Computed values

bimolecular gas-phase exchange MoHF5 + BH3 → MoH2F4 + BH2F
functional: ωB97M-V//ωB97X-D3(BJ)
remark: not checked against measurements; a species has a lower, rearranged form
ΔH of reaction at 298 K: -103.3 kJ/mol
reaction Gibbs energy Δ_rG at 100 °C and 1 bar: -110.2 kJ/mol
reaction Gibbs energy Δ_rG at 200 °C and 1 bar: -112.0 kJ/mol
reaction Gibbs energy Δ_rG at 300 °C and 1 bar: -113.7 kJ/mol
reaction Gibbs energy Δ_rG at 400 °C and 1 bar: -115.5 kJ/mol

two N atoms substituting for neighbouring Te atoms in the same atomic plane of free-standing monolayer 2H-MoTe2
functional: r2SCAN+rVV10
remark: such values missed their lab check
(-1/-2) defect level above the top of the valence band: 1.42 eV
(-1/-2) defect level below the bottom of the conduction band: -0.25 eV
vacuum-referenced (-1/-2) charge transition level: -3.65 eV

4H-CSi, Si-site vanadium adjacent to a Si vacancy defect, global-minimum configuration found for each charge state
functional: r2SCAN
remark: the spin is unsure; not checked against measurements
algebraically smallest eigenvalue of P_ij, the elastic dipole tensor, in the -1 charge state with E_F at the valence-band edge (positive if the crystal expands): 3.2 eV
median eigenvalue of P_ij for q = -1 and E_F = E_v (positive = lattice expansion): 7.6 eV
maximum eigenvalue of the elastic dipole tensor P_ij for q = -1 and E_F = E_VBM (positive = expansive): 8.6 eV

a-In-Ga-O (cation ratio In:Ga = 1:5), O atom (of a hydroxyl; neighbours Ga at 1.87 Å (which has 4 O), Ga at 1.99 Å (5 O); H at 0.969 Å; 0.97 Å from the defect) at interstitial H (charge +1; as a hydroxyl; nearest metals Ga at 2.4 Å, Ga at 2.5 Å, Ga at 2.6 Å, Ga at 3.0 Å and Ga at 3.4 Å)
functional: HSE06 on r2SCAN geometries
remark: such values missed their lab check; a learned potential made the glass; the sign means little, as η is near 1
¹⁷O NMR quadrupolar coupling parameter C_Q: 6.93 MHz
quadrupole asymmetry parameter η: 0.94

Au (#225), C at a vacancy trap site
functional: r2SCAN
remark: not checked against measurements
log10 of the vacancy concentration per host atom required to trap 50% of the C at 100 °C: -3.1
log10 of the vacancy concentration per host atom required to trap 50% of the C at 400 °C: -2.0
log10 of the vacancy concentration per host atom required to trap 50% of the C at 800 °C: -1.5

otherwise clean Si(001)-2×1, band of the Si-H stretch of SiH bonded to two Si and Sn (one mode per cell) at the reacting site before the step H* + H* → H2(g) (at the two atoms of one dimer (Si-H and Sn-H)), 2.4 nm² cell
functional: r2SCAN+rVV10
ω_harm: 2166 cm⁻¹
anharmonicity-corrected wavenumber (Morse model): 2086 cm⁻¹
harmonic wavenumber after deuteration (H → D): 1558 cm⁻¹

amorphous InGaZnO4 with a surface OH density of 6.9 nm⁻², those unreacted O-H bonds that were held in place (6 per cell) around the step O-H* + Si2Cl6 → O-Si(SiCl3)Cl2* + HCl (SiCl3 = trichlorosilyl), in-plane cell area of 1.2 nm²
functional: finite-field PBEsol
remark: not checked against measurements; one small patch, and a learned potential made the glass; each bond is taken as a local mode
integrated molar absorption coefficient summed over their IR stretching bands (before the step, field normal to the surface): 85 km/mol

a-InGaZnO (In:Ga:Zn = 1:2:1), O atom (bonded to 1 In, 2 Ga and 1 Zn at 1.87 to 2.25 Å), melt-quench model no. 6, without defects
functional: HSE06 on r2SCAN geometries
remark: such values missed their lab check; a learned potential made the glass
¹⁷O NMR quadrupolar coupling parameter C_Q: 1.64 MHz

monoclinic HfO2, Hf-site Au, q = -3, Au relaxed into a vacancy–Au_i-like complex, phonon–electron scattering omitted, n_def = 1 × 10^20 cm^-3, directional avg.
functional: HSE06 (partly with r2SCAN force constants) + T-matrix and Boltzmann transport
remark: the same calculation in r2SCAN missed its lab check on dopants that give free carriers; the defect's scattering is probably a little low; the host's anharmonic force constants fit less well than usual
phonon heat conductivity at a temperature of 200 K: 11.0 W m-1 K-1
phonon heat conductivity at a temperature of 400 K: 6.70 W m-1 K-1
phonon heat conductivity at a temperature of 600 K: 5.00 W m-1 K-1

lone Fe ad-atom on Cu(100), not reacted with the substrate
functional: r2SCAN+rVV10
remark: this method missed its lab check
E_bind vs. free atom (> 0 if bound): 3.17 eV

Bi(H3SiO4)2(H2O)3⁺ (aq), roughly square pyramidal, singlet, ligand bound by 2 O, protonated at O ×6; ligand, in any protonation state: silicate
functional: ωB97M-V/SMD//B3LYP-D4 with no outer waters
lowest bismuth–ligand O Wiberg bond order: 0.57
highest Wiberg bond order from Bi to the ligand's O: 0.60
lowest Bi–OH2 Wiberg bond index: 0.16
max. WBI(Bi–OH2): 0.27

a-InGaZnO (In:Ga:Zn = 2:1:1), O atom (bonded to 3 In; 2.99 Å from the defect) at an O vacancy holding two H (charge 0; as two H on metals; the missing O was bonded to 3 In; nearest metals In at 1.9 Å, In at 2.1 Å, In at 2.3 Å, In at 3.1 Å and Ga at 3.4 Å)
functional: r2SCAN
remark: not checked against measurements; a learned potential made the glass; with the core hole its sign may differ
ΔE_B(O 1s, initial state) with respect to the pristine-film O average: 0.35 eV
ΔE_B(O 1s, initial state) with respect to the same site in the defect-free cell: 0.27 eV

zinc-blende GaP (F-43m), Sb on Ga's site, charge +2
functional: r2SCAN
average partial charge from Bader analysis of 4 phosphorus atoms 2.5 Å away from the defect center: -0.69 e
average partial charge from Bader analysis of 11 gallium atoms 3.9 Å away from the defect center: 0.80 e

HF2⁻ attack on the Ge-Ge bond of Ge(OGeH3)(GeH3)2-GeH3 in aqueous solution (cluster model of native-oxide-covered germanium), extra explicit H2O: 3, etchant: 1 mol/L, pathway: direct, no adduct
functional: ωB97M-V/SMD//B3LYP-D4
remark: this method missed its lab check; the change with temperature is unreliable; ωB97M-V's barriers for Ge and SiGe are far above those from measured etch rates
Gibbs free energy of activation ΔG‡ at 80 °C for the greatest climb from the reactants or any previously reached minimum: 133.2 kJ/mol
log10(k_Eyring/s⁻¹) per bond at 80 °C with 1 mol/L etchant: -6.8

clean Ge(001)-(2×1) apart from the reaction site, reaction SiHCl2* → SiHCl* + Cl* (decomposition of an adsorbed fragment; the group's Cl moves to a surface Ge atom that is three or more bonds from its site, and its Si atom bonds to a surface Ge atom that is two bonds from its site) at the two atoms of one dimer (Ge-SiHCl2 and Ge-H), A = 2.56 nm² per surface cell
functional: r2SCAN+rVV10
remark: not checked against measurements; the reference surface relaxed to a lower form
best-site reaction energy to the product, among the sites sampled: 0.01 eV

BN (#216), B-site Ni, overall spin moment 2 μB when the defect charge is -1, 1 μB when it is -2
functional: DD-r2SCAN
remark: such values missed their lab check
relaxation energy in charge state -1, from the equilibrium geometry of charge state -2: 0.48 eV
electron–phonon coupling strength (Huang–Rhys factor) in charge state -1, from the geometry of charge state -2: 5.3
effective vibrational quantum ħΩ at charge -1 along the generalized coordinate Q between charge states -1 and -2: 76 meV
relaxation energy in charge state -2, from the equilibrium geometry of charge state -1: 0.46 eV
electron–phonon coupling strength (Huang–Rhys factor) in charge state -2, from the geometry of charge state -1: 5.1
effective vibrational quantum ħΩ at charge -2 along the generalized coordinate Q between charge states -1 and -2: 74 meV

Ru(0001), with a quarter layer of O in hcp hollows (2×2), band of the umbrella of CH3 bonded to N (mixed with the antisymmetric deformation of CH3 bonded to N; 8 modes per cell) at the reacting site after the step Ti(NMe2)4 → Ti(NMe2)3* + NMe2*, in-plane cell area of 1.0 nm²
functional: rev-vdW-DF2
remark: not checked against measurements; the product may have lower forms
surface-normal component of the infrared intensity per cell: 1.3 km/mol

corundum (Al2O3), interstitial W atom, spin-polarized, total moment 0 μB at charge state +6 and 1 μB at charge state +5, not the lowest-energy structure but a metastable one at charge state +5
functional: HSE06
remark: the same atoms are lower as another defect; one charge is never the lowest (negative U); an unsure charge correction; such values missed their lab check
PL band width W(0 K) for electron capture by the +6 state: 0.75 eV

amorphous In-Zn oxide (In:Zn = 1:2), Zn atom (bonded to 4 O; 2.79 Å from the defect) at interstitial H (charge +1; as a hydroxyl; nearest metals Zn at 2.4 Å, Zn at 2.5 Å, Zn at 2.6 Å, Zn at 2.7 Å and In at 2.7 Å)
functional: LAK on r2SCAN geometries
remark: such values missed their lab check; a learned potential made the glass
⁶⁷Zn NQCC (C_Q): -12.0 MHz

β-Ga2O3 (C2/m), Be on Ga's site next to Ge on Ga's site, in its lowest form at each charge
functional: r2SCAN
remark: not checked against measurements
(+1/0) defect level above the top of the valence band: 0.06 eV
pressure dependence of the (+1/0) level above E_V, d(E_T − E_V)/dP: -2 meV/GPa
pressure coefficient of the (+1/0) transition level relative to the conduction band, as depth below the CBM: 47 meV/GPa

reaction Al(EtCp)I* → Al(EtCp)* + I* on Al-terminated NiAl(100)
functional: harmonic transition-state theory on rev-vdW-DF2
remark: this method missed its lab check on barriers; an adsorbate's ring lies on the surface, and has nearly left its metal; close to its periodic image, so may depend on the cell's size
log₁₀ of the forward rate constant k_f (s⁻¹) at 200 °C: 11.2
log₁₀ of the forward rate constant k_f (s⁻¹) at 300 °C: 11.5
log₁₀ of the forward rate constant k_f (s⁻¹) at 400 °C: 11.7
log10 of the reverse rate coefficient in s⁻¹ per surface site at 300 °C, for unit coverages of the reacting species: 8.5

zinc-blende ZnS (F-43m), Ag on Zn's site next to interstitial H, charge 0, C3v symmetry, local vibrational mode: the 2nd highest of 4, a bend or wag of H across its bond to S, 2-fold degenerate
functional: r2SCAN
KE(defect H)/KE(mode): 0.92
squared amplitude of the normalised mass-weighted eigenvector on one S atom at a distance of 1.37 Å from the defect H: 0.06

the reaction Hf(NH)F2* → Hf(NH)F* + F* on Hf/N-terminated HfN(100)
functional: r2SCAN+rVV10//rev-vdW-DF2
remark: the same calculation in rev-vdW-DF2 missed its lab check
activation barrier relative to the adsorbed reactant: 0.85 eV

V_Si defect in the near-interface region of SiO2-on-Si0.75Ge0.25(110) with Si0.75Ge0.25 pseudomorphically strained to Si, 8.7 Å from interface 1 on the Si0.75Ge0.25 side, at a site with 3 Ge and 1 Si nearest neighbours
functional: HSE06
remark: one site in one model; one charge is only metastable; not converged with the cell's size; this method missed its lab check
+2/+1 trap level above the Si0.75Ge0.25 valence band edge: -0.30 eV
distance below the Si0.75Ge0.25 CBM of the Fermi level at which charge states +2 and +1 have equal formation energy: 1.19 eV
(+2/+1) charge transition level above the VBM of amorphous SiO2: 3.53 eV
depth of the (+2/+1) defect level below the conduction band edge of amorphous SiO2: 3.94 eV
+1/0 trap level above the Si0.75Ge0.25 valence band edge: -0.20 eV
distance below the Si0.75Ge0.25 CBM of the Fermi level at which charge states +1 and 0 have equal formation energy: 1.09 eV